{"compound": "Se2 Sn1 Zn1", "space_group": "P6₃mc, No. 186", "method": "SevenNet-l3i5+D3(BJ) (machine-learned potential)", "stiffness matrix element C44 [GPa]": 4.21, "Poisson's ratio (Hill)": 0.410}
{"compound": "Mn1 Pd4 Ti3", "space_group": "P4/mmm, No. 123", "method": "PET-OMat-S (machine-learned potential)", "stiffness matrix element C44 [GPa]": 38.55, "Poisson's ratio (Hill)": 0.393, "speed of sound (longitudinal, polycrystalline) [km s⁻¹]": 4.870, "isotropic aggregate V_S [km s⁻¹]": 2.047, "θ_D from elastic constants [K]": 279.1}
{"compound": "Sc5Se4S", "space_group": "I4/m", "method": "PET-MAD-S 1.6 (machine-learned potential)", "stiffness matrix element C44 [GPa]": 30.44, "Poisson's ratio (Hill)": 0.277, "speed of sound (longitudinal, polycrystalline) [km s⁻¹]": 5.587, "isotropic aggregate V_S [km s⁻¹]": 3.101, "θ_D from elastic constants [K]": 380.5}
{"compound": "N4 Sc2 Zr3", "space_group": "P-3m1, No. 164", "method": "MACE-MPA-0 (machine-learned potential)", "remark": "doubtful: the cell is unstable against strain in DFT", "stiffness matrix element C44 [GPa]": 49.27, "Poisson's ratio (Hill)": 0.285, "speed of sound (longitudinal, polycrystalline) [km s⁻¹]": 7.002, "isotropic aggregate V_S [km s⁻¹]": 3.836, "θ_D from elastic constants [K]": 539.5}